DFT results

Within r2SCAN+rVV10, orthorhombic SbN₂F₅ (Immm, #71) is found to have a B/G of 1.71, a longitudinal speed of sound of 3.12 km/s, a S-wave velocity VS of 1.79 km/s, a mean acoustic wave velocity of 1.99 km/s, a Debye temperature TD of 234 K and an amorphous limit of the lattice thermal conductivity of 0.58 W/m·K. Within r2SCAN, rhombohedral Ca₃Ta₃WN₈ (R3̄m, #166) (remark: metallic, and in good metals electrons carry most of the heat) is found to have a B/G of 1.42, a longitudinal speed of sound of 6.65 km/s, a S-wave velocity VS of 4.01 km/s, a mean acoustic wave velocity of 4.44 km/s, a Debye temperature TD of 569 K and an amorphous limit of the lattice thermal conductivity of 1.5 W/m·K. Within r2SCAN, orthorhombic Zr₆PdZn₅ (Immm, #71) (remark: metallic, and in good metals electrons carry most of the heat) is found to have a B/G of 3.16, a longitudinal speed of sound of 4.76 km/s, a S-wave velocity VS of 2.24 km/s, a mean acoustic wave velocity of 2.52 km/s, a Debye temperature TD of 284 K and an amorphous limit of the lattice thermal conductivity of 0.74 W/m·K. Within r2SCAN, tetragonal Co₃Pd (I4/mmm, #139) (remark: metallic, and in good metals electrons carry most of the heat) is found to have a B/G of 2.41, a longitudinal speed of sound of 5.58 km/s, a S-wave velocity VS of 2.88 km/s, a mean acoustic wave velocity of 3.23 km/s, a Debye temperature TD of 419 K and an amorphous limit of the lattice thermal conductivity of 1.2 W/m·K. Within r2SCAN+rVV10, La2NiSb2 (P63/mmc) (remark: metallic, and in good metals electrons carry most of the heat) is found to have a B/G of 2.13, a longitudinal speed of sound of 4.20 km/s, a S-wave velocity VS of 2.25 km/s, a mean acoustic wave velocity of 2.52 km/s, a Debye temperature TD of 247 K and an amorphous limit of the lattice thermal conductivity of 0.53 W/m·K. Within r2SCAN, orthorhombic AuZn₂ (Cmcm, #63) (remark: metallic, and in good metals electrons carry most of the heat) is found to have a B/G of 3.25, a longitudinal speed of sound of 3.73 km/s, a S-wave velocity VS of 1.74 km/s, a mean acoustic wave velocity of 1.96 km/s, a Debye temperature TD of 236 K and an amorphous limit of the lattice thermal conductivity of 0.66 W/m·K. tetragonal SrMg₄Si₂ (P4₂/mnm, #136) was studied in r2SCAN (remark: metallic, and in good metals electrons carry most of the heat), where its B/G equals 1.42, its longitudinal speed of sound equals 6.24 km/s, its S-wave velocity VS equals 3.76 km/s, its mean acoustic wave velocity equals 4.16 km/s, its Debye temperature TD equals 438 K and its amorphous limit of the lattice thermal conductivity equals 0.96 W/m·K. Within r2SCAN, Sr2PtZn2 (C2/m) (remark: metallic, and in good metals electrons carry most of the heat) is found to have a B/G of 2.46, a longitudinal speed of sound of 3.14 km/s, a S-wave velocity VS of 1.61 km/s, a mean acoustic wave velocity of 1.80 km/s, a Debye temperature TD of 180 K and an amorphous limit of the lattice thermal conductivity of 0.40 W/m·K. cubic Y₁₂Ni₆Zn (Im3̄, #204) was studied in r2SCAN (remark: metallic, and in good metals electrons carry most of the heat), where its B/G equals 2.31, its longitudinal speed of sound equals 4.03 km/s, its S-wave velocity VS equals 2.11 km/s, its mean acoustic wave velocity equals 2.36 km/s, its Debye temperature TD equals 244 K and its amorphous limit of the lattice thermal conductivity equals 0.55 W/m·K. monoclinic Ti₆P₂O (C2/m, #12) was studied in r2SCAN (remark: metallic, and in good metals electrons carry most of the heat), where its B/G equals 1.76, its longitudinal speed of sound equals 7.81 km/s, its S-wave velocity VS equals 4.44 km/s, its mean acoustic wave velocity equals 4.94 km/s, its Debye temperature TD equals 613 K and its amorphous limit of the lattice thermal conductivity equals 1.6 W/m·K. hexagonal Pd₆Ge₂As (P6̄2m, #189) was studied in r2SCAN (remark: metallic, and in good metals electrons carry most of the heat), where its B/G equals 4.19, its longitudinal speed of sound equals 4.53 km/s, its S-wave velocity VS equals 1.93 km/s, its mean acoustic wave velocity equals 2.18 km/s, its Debye temperature TD equals 262 K and its amorphous limit of the lattice thermal conductivity equals 0.76 W/m·K. tetragonal SrY₂In₃ (P4/mmm, #123) was studied in r2SCAN (remark: metallic, and in good metals electrons carry most of the heat), where its B/G equals 2.30, its longitudinal speed of sound equals 3.57 km/s, its S-wave velocity VS equals 1.87 km/s, its mean acoustic wave velocity equals 2.10 km/s, its Debye temperature TD equals 204 K and its amorphous limit of the lattice thermal conductivity equals 0.44 W/m·K. V2CrSi6 (C222) was studied in r2SCAN (remark: metallic, and in good metals electrons carry most of the heat), where its B/G equals 1.13, its longitudinal speed of sound equals 9.14 km/s, its S-wave velocity VS equals 5.82 km/s, its mean acoustic wave velocity equals 6.40 km/s, its Debye temperature TD equals 826 K and its amorphous limit of the lattice thermal conductivity equals 2.2 W/m·K. Within r2SCAN, LaRuGe2 (P21/m) (remark: metallic, and in good metals electrons carry most of the heat) is found to have a B/G of 2.12, a longitudinal speed of sound of 4.80 km/s, a S-wave velocity VS of 2.58 km/s, a mean acoustic wave velocity of 2.88 km/s, a Debye temperature TD of 313 K and an amorphous limit of the lattice thermal conductivity of 0.74 W/m·K. Within r2SCAN, hexagonal VRu₃ (P6₃/mmc, #194) (remark: metallic, and in good metals electrons carry most of the heat) is found to have a B/G of 2.51, a longitudinal speed of sound of 6.40 km/s, a S-wave velocity VS of 3.27 km/s, a mean acoustic wave velocity of 3.66 km/s, a Debye temperature TD of 458 K and an amorphous limit of the lattice thermal conductivity of 1.3 W/m·K. Within r2SCAN+U, monoclinic Ba₅Co₅O₁₄ (C2, #5) is found to have a B/G of 1.98, a longitudinal speed of sound of 5.46 km/s, a S-wave velocity VS of 3.00 km/s, a mean acoustic wave velocity of 3.35 km/s, a Debye temperature TD of 416 K and an amorphous limit of the lattice thermal conductivity of 1.1 W/m·K. Zr3CrAl3Ge2 (P-62m) was studied in r2SCAN (remark: metallic, and in good metals electrons carry most of the heat), where its B/G equals 1.76, its longitudinal speed of sound equals 6.10 km/s, its S-wave velocity VS equals 3.47 km/s, its mean acoustic wave velocity equals 3.86 km/s, its Debye temperature TD equals 443 K and its amorphous limit of the lattice thermal conductivity equals 1.1 W/m·K. Within r2SCAN, monoclinic CuZnF₅ (C2/c, #15) is found to have a B/G of 2.86, a longitudinal speed of sound of 5.24 km/s, a S-wave velocity VS of 2.56 km/s, a mean acoustic wave velocity of 2.87 km/s, a Debye temperature TD of 376 K and an amorphous limit of the lattice thermal conductivity of 1.1 W/m·K. Within r2SCAN+rVV10, monoclinic SrAgBiSe₃ (P2₁/m, #11) is found to have a B/G of 2.02, a longitudinal speed of sound of 3.39 km/s, a S-wave velocity VS of 1.85 km/s, a mean acoustic wave velocity of 2.07 km/s, a Debye temperature TD of 205 K and an amorphous limit of the lattice thermal conductivity of 0.44 W/m·K. CaCu6O8 (Fm-3m) was studied in r2SCAN (remark: metallic, and in good metals electrons carry most of the heat), where its B/G equals 3.10, its longitudinal speed of sound equals 6.50 km/s, its S-wave velocity VS equals 3.09 km/s, its mean acoustic wave velocity equals 3.48 km/s, its Debye temperature TD equals 442 K and its amorphous limit of the lattice thermal conductivity equals 1.3 W/m·K. triclinic triarsenic acid (H₅As₃O₁₀) (P1̄, #2) was studied in r2SCAN+rVV10, where its B/G equals 1.46, its longitudinal speed of sound equals 4.09 km/s, its S-wave velocity VS equals 2.45 km/s, its mean acoustic wave velocity equals 2.71 km/s, its Debye temperature TD equals 375 K and its amorphous limit of the lattice thermal conductivity equals 1.1 W/m·K. orthorhombic Fe₃Rh₂Pd₃ (Pmmm, #47) was studied in r2SCAN (remark: metallic, and in good metals electrons carry most of the heat), where its B/G equals 2.90, its longitudinal speed of sound equals 5.20 km/s, its S-wave velocity VS equals 2.53 km/s, its mean acoustic wave velocity equals 2.84 km/s, its Debye temperature TD equals 351 K and its amorphous limit of the lattice thermal conductivity equals 0.98 W/m·K. HfV3C2As2 (P3m1) was studied in r2SCAN (remark: metallic, and in good metals electrons carry most of the heat), where its B/G equals 1.55, its longitudinal speed of sound equals 6.77 km/s, its S-wave velocity VS equals 3.99 km/s, its mean acoustic wave velocity equals 4.42 km/s, its Debye temperature TD equals 564 K and its amorphous limit of the lattice thermal conductivity equals 1.5 W/m·K. Within r2SCAN, ZrSiAs2 (Pm) (remark: metallic, and in good metals electrons carry most of the heat) is found to have a B/G of 1.39, a longitudinal speed of sound of 5.94 km/s, a S-wave velocity VS of 3.60 km/s, a mean acoustic wave velocity of 3.98 km/s, a Debye temperature TD of 447 K and an amorphous limit of the lattice thermal conductivity of 1.0 W/m·K. triclinic C₂₂H₃₀N₄O₆ (P1̄, #2) was studied in r2SCAN+rVV10, where its B/G equals 2.63, its longitudinal speed of sound equals 3.72 km/s, its S-wave velocity VS equals 1.87 km/s, its mean acoustic wave velocity equals 2.10 km/s, its Debye temperature TD equals 306 K and its amorphous limit of the lattice thermal conductivity equals 1.0 W/m·K. rhombohedral TlPrTe₂ (R3̄m, #166) was studied in r2SCAN+rVV10, where its B/G equals 1.68, its longitudinal speed of sound equals 2.97 km/s, its S-wave velocity VS equals 1.71 km/s, its mean acoustic wave velocity equals 1.90 km/s, its Debye temperature TD equals 171 K and its amorphous limit of the lattice thermal conductivity equals 0.32 W/m·K. Within r2SCAN, Mg3HfPt12 (P4/mmm) (remark: metallic, and in good metals electrons carry most of the heat) is found to have a B/G of 2.30, a longitudinal speed of sound of 4.41 km/s, a S-wave velocity VS of 2.31 km/s, a mean acoustic wave velocity of 2.59 km/s, a Debye temperature TD of 310 K and an amorphous limit of the lattice thermal conductivity of 0.81 W/m·K. tetragonal Ba₅Bi₃F (I4/mcm, #140) was studied in r2SCAN+rVV10, where its B/G equals 1.53, its longitudinal speed of sound equals 2.89 km/s, its S-wave velocity VS equals 1.71 km/s, its mean acoustic wave velocity equals 1.89 km/s, its Debye temperature TD equals 166 K and its amorphous limit of the lattice thermal conductivity equals 0.30 W/m·K. Within r2SCAN, tetragonal TiNb₅Pt₂ (P4̄m2, #115) (remark: metallic, and in good metals electrons carry most of the heat) is found to have a B/G of 2.26, a longitudinal speed of sound of 5.53 km/s, a S-wave velocity VS of 2.92 km/s, a mean acoustic wave velocity of 3.26 km/s, a Debye temperature TD of 377 K and an amorphous limit of the lattice thermal conductivity of 0.95 W/m·K. Zr6GeSb2 (P-62m) was studied in r2SCAN (remark: metallic, and in good metals electrons carry most of the heat), where its B/G equals 1.93, its longitudinal speed of sound equals 5.32 km/s, its S-wave velocity VS equals 2.95 km/s, its mean acoustic wave velocity equals 3.28 km/s, its Debye temperature TD equals 349 K and its amorphous limit of the lattice thermal conductivity equals 0.80 W/m·K. Within r2SCAN+U, orthorhombic Y₃VO₆ (Cmc2₁, #36) is found to have a B/G of 1.97, a longitudinal speed of sound of 6.49 km/s, a S-wave velocity VS of 3.57 km/s, a mean acoustic wave velocity of 3.98 km/s, a Debye temperature TD of 502 K and an amorphous limit of the lattice thermal conductivity of 1.4 W/m·K. Within r2SCAN, orthorhombic rubidium triborate (RbB₃O₅) (P2₁2₁2₁, #19) is found to have a B/G of 1.35, a longitudinal speed of sound of 4.13 km/s, a S-wave velocity VS of 2.52 km/s, a mean acoustic wave velocity of 2.78 km/s, a Debye temperature TD of 357 K and an amorphous limit of the lattice thermal conductivity of 0.95 W/m·K.